DFT results

## La₃LuZr₄O₁₄ in R3̄m
SevenNet-l3i5 (machine-learned potential) results
remark: doubtful: the cell and its end members may not have kept one structure
La₂Zr₂O₇–Lu₂Zr₂O₇ mixing energy (Fd3̄m endmembers as reference): 5.630 meV per atom